Calculations on an O vacancy with added 2 H near the interface of amorphous HfO2 on amorphous InGa3Zn2O8 (6.3 Å into the amorphous InGa3Zn2O8 from interface 1) with HISS (remark: one site in one model; a nearby site is lower; a lower state of another sort isn't counted; a lower structure may be missing; the passivant doesn't stay bonded at the defect; the defect moves or rebonds away from this site; includes a wider rearrangement of the stack; not checked against measurements) yield an energy required to remove 2 H as free atoms, with EF at the VBM of amorphous InGa3Zn2O8 of 12.52 eV and an E_bind(2 H) referenced to free atoms, positive for binding, at EF = midgap of a-InGa3Zn2O8 of 8.70 eV.

Calculations on V_In–2H complex near the interface of a-HfO2 on a-In3GaZn2O8 (a-In3GaZn2O8 side of interface 1, d = 3.2 Å) with HISS (remark: one site in one model; not checked against measurements) yield a passivation energy gain relative to 2 free H atoms (positive = bound), for charge -1 both with and without the added atoms of 9.16 eV and an Eb relative to 2 free H atoms (positive if bound), EF at the CBM of a-In3GaZn2O8 of 7.22 eV.

Calculations on near-interfacial V_O defect containing 2 added H atoms, m-HfO2(001) on a-SiO2 (1.5 Å from interface 1, on the monoclinic HfO2 side) with HISS (remark: one site in one model; the passivant doesn't stay bonded at the defect; includes a wider rearrangement of the stack; its depth differs with its charge; not checked against measurements) yield a binding energy (positive if bound) relative to 2 free H atoms (Fermi level at the VBM of monoclinic HfO2) of 11.84 eV.

Calculations on V_O–2H complex near the interface of a-HfO2 on a-InGaZn4O7 (a-InGaZn4O7 side of interface 2, d = 0.9 Å) with HSE06 hybrid DFT (remark: one site in one model; a nearby site is lower; a lower state of another sort isn't counted; not checked against measurements) yield a passivation energy gain relative to 2 free H atoms (positive = bound), for charge +1 both with and without the added atoms of 4.82 eV.

Calculations on V_O–2H complex near the interface of a-Al2O3 on a-InGaZn4O7 (a-Al2O3 side of interface 1, d = 0.1 Å) with HSE06 hybrid DFT (remark: one site in one model; a nearby site is lower; a lower state of another sort isn't counted; a lower structure may be missing; not checked against measurements) yield a passivation energy gain relative to 2 free H atoms (positive = bound), for charge +2 both with and without the added atoms of 5.42 eV and an Eb relative to 2 free H atoms (positive if bound), EF at the CBM of a-InGaZn4O7 of 5.42 eV.

With HISS, we obtain for a Ga vacancy with added 2 H near the interface of amorphous Al2O3 on amorphous InGa3Zn2O8 (2.2 Å into the amorphous InGa3Zn2O8 from interface 1) (remark: one site in one model; includes a wider rearrangement of the stack; not checked against measurements) a passivation energy gain relative to 2 free H atoms (positive = bound), for charge +2 both with and without the added atoms of 9.69 eV, a passivation energy gain relative to 2 free H atoms (positive = bound), for charge +1 both with and without the added atoms of 9.18 eV, a passivation energy gain relative to 2 free H atoms (positive = bound), for charge 0 both with and without the added atoms of 7.96 eV, a passivation energy gain relative to 2 free H atoms (positive = bound), for charge -1 both with and without the added atoms of 8.97 eV and an E_bind(2 H) referenced to free atoms, positive for binding, at EF = midgap of a-InGa3Zn2O8 of 8.88 eV.

With HISS, we obtain for V_O + 2 H near the amorphous SiO2/amorphous InGaZnO4 interface, model 2 (a-InGaZnO4 side of interface 2, d = 0.5 Å) (remark: one site in one model; the defect moves or rebonds away from this site; a lower structure may be missing; the passivant doesn't stay bonded at the defect; a nearby site is lower; a lower state of another sort isn't counted; includes a wider rearrangement of the stack; an unsure charge correction; not checked against measurements) an energy required to remove 2 H as free atoms, with EF at the VBM of amorphous InGaZnO4 of 10.83 eV and an E_bind(2 H) referenced to free atoms, positive for binding, at EF = midgap of a-InGaZnO4 of 7.27 eV.

With HSE06 hybrid DFT, we obtain for an O vacancy with added 2 H near the interface of amorphous Al2O3 on bixbyite In2O3(001) (1.9 Å into the amorphous Al2O3 from interface 1) (remark: one site in one model; includes a wider rearrangement of the stack; a lower structure may be missing; not checked against measurements) a passivation energy gain relative to 2 free H atoms (positive = bound), for charge +2 both with and without the added atoms of 4.09 eV.

Calculations on an O vacancy with added 2 H near the interface of orthorhombic Hf0.5Zr0.5O2(100) on amorphous SiO2 (orthorhombic Hf0.5Zr0.5O2 side, distance to interface 1 = 0.7 Å) with HSE06 hybrid DFT (remark: one site in one model; not checked against measurements) yield a passivation energy gain relative to 2 free H atoms (positive = bound), for charge +2 both with and without the added atoms of 5.17 eV, a passivation energy gain relative to 2 free H atoms (positive = bound), for charge +1 both with and without the added atoms of 4.58 eV, a passivation energy gain relative to 2 free H atoms (positive = bound), for charge 0 both with and without the added atoms of 5.84 eV, a binding energy (positive if bound) relative to 2 free H atoms (Fermi level at mid-gap of orthorhombic Hf0.5Zr0.5O2) of 5.17 eV and a binding energy (positive if bound) relative to 2 free H atoms (Fermi level at the CBM of orthorhombic Hf0.5Zr0.5O2) of 5.84 eV.

With HSE06+D3(BJ), we obtain for an O vacancy with added 2 H near the interface of amorphous HfO2 on monolayer WSe2 (a-HfO2 side of interface 1, d = 2.0 Å) (remark: one site in one model; the defect moves or rebonds away from this site; includes a wider rearrangement of the stack; a lower structure may be missing; not checked against measurements) a passivation energy gain relative to 2 free H atoms (positive = bound), for charge +2 both with and without the added atoms of 5.09 eV, a binding energy (positive if bound) relative to 2 free H atoms (Fermi level at mid-gap of monolayer WSe2) of 5.09 eV and a binding energy (positive if bound) relative to 2 free H atoms (Fermi level at the CBM of monolayer WSe2) of 6.35 eV.

With HSE06 hybrid DFT, we obtain for V_In–2H complex near the interface of a-Al2O3 on a-In3GaZn2O8 (a-In3GaZn2O8 side of interface 1, d = 2.3 Å) (remark: one site in one model; the defect moves or rebonds away from this site; not checked against measurements) a passivation energy gain relative to 2 free H atoms (positive = bound), for charge +1 both with and without the added atoms of 9.41 eV and an E_bind(2 H) referenced to free atoms, positive for binding, at EF = midgap of a-In3GaZn2O8 of 9.41 eV.

With r2SCAN meta-GGA, we obtain for V_O–2H complex near the interface of a-Al2O3 on a-InGaZnO4 (a-Al2O3 side of interface 2, d = 5.1 Å) (remark: one site in one model; includes a wider rearrangement of the stack; a lower structure may be missing; the passivant doesn't stay bonded at the defect; an unsure charge correction; not checked against measurements) an energy required to remove 2 H as free atoms, with EF at the VBM of amorphous InGaZnO4 of 8.73 eV, an E_bind(2 H) referenced to free atoms, positive for binding, at EF = midgap of a-InGaZnO4 of 7.22 eV and an Eb relative to 2 free H atoms (positive if bound), EF at the CBM of a-InGaZnO4 of 5.70 eV.

With HISS, we obtain for V_O–2H complex near the interface of a-HfO2 on a-In2O3 (a-HfO2 side of interface 1, d = 2.0 Å) (remark: one site in one model; a lower structure may be missing; not checked against measurements) a passivation energy gain relative to 2 free H atoms (positive = bound), for charge +2 both with and without the added atoms of 5.37 eV.

With HISS, we obtain for V_O–2H complex near the interface of a-HfO2 on a-InGaZnO4 (a-InGaZnO4 side of interface 1, d = 2.4 Å) (remark: one site in one model; includes a wider rearrangement of the stack; a lower structure may be missing; the passivant doesn't stay bonded at the defect; not checked against measurements) an energy required to remove 2 H as free atoms, with EF at the VBM of amorphous InGaZnO4 of 12.14 eV, an E_bind(2 H) referenced to free atoms, positive for binding, at EF = midgap of a-InGaZnO4 of 8.58 eV and an Eb relative to 2 free H atoms (positive if bound), EF at the CBM of a-InGaZnO4 of 5.03 eV.

With HISS, we obtain for an O vacancy with added 2 H near the interface of Al2O3 on Si(001) (0.2 Å into the amorphous Al2O3 from interface 1, the upper (001) face of Si against Al2O3) (remark: one site in one model; the passivant doesn't stay bonded at the defect; includes a wider rearrangement of the stack; its depth differs with its charge; not checked against measurements) a binding energy (positive if bound) relative to 2 free H atoms (Fermi level at the VBM of Si) of 5.74 eV.

With r2SCAN meta-GGA, we obtain for an O vacancy with added 2 H near the interface of SiO2 on the polar faces of 4H-SiC (0.9 Å from interface 1 on the amorphous SiO2 side, Si-face (0001) 4H-SiC/SiO2 interface) (remark: one site in one model; the passivant doesn't stay bonded at the defect; not checked against measurements) a passivation energy gain relative to 2 free H atoms (positive = bound), for charge +2 both with and without the added atoms of 6.31 eV and a binding energy (positive if bound) relative to 2 free H atoms (Fermi level at the VBM of 4H-SiC) of 6.05 eV.

Calculations on a regular Si-Si bond with added 2 H near the interface of SiO2 on Si(001) (model 2) (1.9 Å into the Si from interface 1) with HISS (remark: one site in one model; the defect moves or rebonds away from this site; not checked against measurements) yield a passivation energy gain relative to 2 free H atoms (positive = bound), for charge 0 both with and without the added atoms of 4.78 eV, a binding energy (positive if bound) relative to 2 free H atoms (Fermi level at the VBM of Si) of 4.78 eV, a binding energy (positive if bound) relative to 2 free H atoms (Fermi level at mid-gap of Si) of 4.78 eV and a binding energy (positive if bound) relative to 2 free H atoms (Fermi level at the CBM of Si) of 4.78 eV.